Computed values

Calculations on LaPd3Ni2 in P6/mmm, No. 191 with vdW-DF-C09 yield a DOS near EF (about ±0.4 eV) of 1.136 states/eV per atom. Calculations on SnSTe in P21/m with vdW-DF3-opt2 yield a DOS near EF (about ±0.4 eV) of 0.304 states/eV per atom. Calculations on Ca2Sr6NiPd in Amm2 with DFT-r2SCAN yield a DOS near EF (about ±0.4 eV) of 0.678 states/eV per atom. With DFT-HSE06, we obtain for Re substituting for Nb in NbRh in P4/mmm (1 in 16) a DOS near EF (about ±0.4 eV) of 0.585 states/eV per atom. With HISS, we obtain for Mg4Pt4ZnIn3 in P-43m, No. 215 a DOS near EF (about ±0.4 eV) of 0.357 states/eV per atom. Calculations on TaNb2MoS8 in P-6m2, No. 187 with MS-PBEl yield a DOS near EF (about ±0.4 eV) of 0.347 states/eV per atom, a degree of spin polarisation around EF of -29.36 % and a max. atomic spin moment ms of 0.566 μB. Calculations on a neutral Zn vacancy (next to 8 Hf, 2 Mn and 4 Zn) in Hf6MnZn5 in Immm, No. 71 (24 atoms per supercell) with DFT-HSE06 yield a DOS near EF (about ±0.4 eV) of 0.459 states/eV per atom. Calculations on LaPtNi2Pd2 in Cmmm, No. 65 with DFT-HSE06 yield a DOS near EF (about ±0.4 eV) of 0.570 states/eV per atom and a LaPtPd4–LaPtNi4 mixing energy (Cmmm endmembers as reference) of 101.8 meV atom⁻¹. With r2SCAN+SOC, we obtain for a neutral Ta-on-W antisite defect (8-fold site) in Ta5W4Pd in P4/mmm, No. 123 (40 atoms per supercell) a DOS near EF (about ±0.4 eV) of 0.737 states/eV per atom. With DFT-HSE06, we obtain for a neutral Pt vacancy (next to 8 Al and 2 Cu) in RuPt2CuAl8 in P422 (24-atom cell) a DOS near EF (about ±0.4 eV) of 0.344 states/eV per atom. With DFT-r2SCAN, we obtain for Ba replacing La in LaIr2Zn2B in P4/mmm, No. 123 (sublattice concentration 1/4) a DOS near EF (about ±0.4 eV) of 0.298 states/eV per atom. With vdW-DF3-opt2, we obtain for WReS4 in Pmmn, No. 59 a DOS near EF (about ±0.4 eV) of 0.400 states/eV per atom. With DFT-HSE06, we obtain for a neutral H interstitial defect in Si8CGe7 in Cm, No. 8 (32 atoms per supercell) a DOS near EF (about ±0.4 eV) of 0.079 states/eV per atom. Calculations on C replacing O in Zr6NO in R32, No. 155 (sublattice concentration 1/4) with DFT (LDA) yield a DOS near EF (about ±0.4 eV) of 0.784 states/eV per atom. Calculations on Hf replacing Cr in C15 NbCr2 in Fd-3m, No. 227 (25% Hf doping) with AM05 yield a DOS near EF (about ±0.4 eV) of 0.809 states/eV per atom. With DFT-PBEsol, we obtain for Ge substituting for Al (8-fold site) in Ca3Ag2Al9 in C2/m (1 in 18) a DOS near EF (about ±0.4 eV) of 0.336 states/eV per atom. With HISS, we obtain for Fe replacing Ni (site 2 of 4) in Pd3Ni7 in P-6m2, No. 187 (14.3% Fe doping) (remark: doubtful: the cell isn't fully relaxed) a DOS near EF (about ±0.4 eV) of 0.354 states/eV per atom, a degree of spin polarisation around EF of -38.77 %, a total magnetization of the cell of 10.35 μB and a max. atomic spin moment ms of 3.408 μB. Calculations on Ca replacing Y (14-fold site) in Y5Ir3 in P6_3/mcm, No. 193 (sublattice concentration 1/20) with DFT-HSE06 yield a DOS near EF (about ±0.4 eV) of 0.544 states/eV per atom. With SCAN, we obtain for Zn substituting for Pd (site 4 of 4) in Pd9GaSn2 in P4/mmm (11.1% Zn) a DOS near EF (about ±0.4 eV) of 0.281 states/eV per atom. Calculations on a neutral In vacancy (site 6 of 6) in In9Ga2Sn in Pmmm, No. 47 (24 atoms per supercell) with DFT-PBEsol yield a DOS near EF (about ±0.4 eV) of 0.454 states/eV per atom. With DFT-r2SCAN, we obtain for Pt4Pd3Ni in C2/m, No. 12 a DOS near EF (about ±0.4 eV) of 1.206 states/eV per atom, a degree of spin polarisation around EF of -21.02 % and a max. atomic spin moment ms of 1.172 μB. With DFT-PBEsol, we obtain for Rh replacing Co (next to 6 Co, 5 Ni and 1 Pd) in Co3PdNi4 in Pm, No. 6 (sublattice concentration 1/12) a DOS near EF (about ±0.4 eV) of 1.228 states/eV per atom, a degree of spin polarisation around EF of -65.84 %, a total magnetization of the cell of 31.87 μB and a max. atomic spin moment ms of 1.817 μB. With BLYP, we obtain for Mo3Al8 in C2/m, No. 12 (remark: doubtful: the average over energy may be far from the value at the Fermi level itself, and can even change the other way) a DOS near EF (about ±0.4 eV) of 0.187 states/eV per atom. Calculations on NiBiTe in P3m1 with DFT-PBEsol yield a DOS near EF (about ±0.4 eV) of 0.474 states/eV per atom. With WC, we obtain for a neutral Ag vacancy (site 3 of 4) in Ag9Al2Sn in P4/mmm, No. 123 (24 atoms per supercell) a DOS near EF (about ±0.4 eV) of 0.322 states/eV per atom. With SG4, we obtain for Sn replacing Al (7-fold site) in Sr3Au2Al7 in C2/m, No. 12 (sublattice concentration 1/21) a DOS near EF (about ±0.4 eV) of 0.414 states/eV per atom. With DFT-r2SCAN, we obtain for W replacing Ti (next to 8 Ti) in Ti5Nb2Au in I4/mmm, No. 139 (sublattice concentration 1/20) a DOS near EF (about ±0.4 eV) of 1.319 states/eV per atom. With DFT-r2SCAN, we obtain for TaNb2Mo7W in Cm, No. 8 a DOS near EF (about ±0.4 eV) of 0.491 states/eV per atom and a TaNb2W8–TaNb2Mo8 mixing energy (C2/m endmembers as reference) of -0.757 meV atom⁻¹. Calculations on a neutral Zr vacancy in PbRu2ZrO6 in R3 (40-atom cell) with MS-PBEl yield a DOS near EF (about ±0.4 eV) of 0.364 states/eV per atom, a degree of spin polarisation around EF of -48.58 %, a total magnetization of the cell of 11.97 μB and a max. atomic spin moment ms of 1.127 μB. With BEEF-vdW, we obtain for Zn replacing Al (site 4 of 5) in Ti4CuAl5 in P3m1, No. 156 (sublattice concentration 1/20) a DOS near EF (about ±0.4 eV) of 0.809 states/eV per atom. With r2SCAN+SOC, we obtain for Hf substituting for Zr (next to 1 N) in Zr2Nb2CN in P4mm (12.5% Hf) a DOS near EF (about ±0.4 eV) of 0.638 states/eV per atom. With DFT-HSE06, we obtain for Zn substituting for Si in CaCo2SiGe in I4mm (1 in 5) a DOS near EF (about ±0.4 eV) of 0.293 states/eV per atom.